| compound | space group | system | functional | result |
|---|---|---|---|---|
| HfSnO4 | P-4m2 | at 12 GPa | PBEsol | average electron effective mass 0.31 mₑ |
| orthorhombic LuGe (lutetium germanide) | #63 | on the lattice of YGe | LDA | near-Fermi-level density of states (DOS, window half-width ≈ 0.2 eV) 0.465 states/eV per atom; average Fermi velocity 4.996 10⁵ m/s |